Crystal  Symmetry  Method  Average layer-to-layer distance [Å]
ZrHfSSe₃  Pm  PBE+D3(BJ)  6.002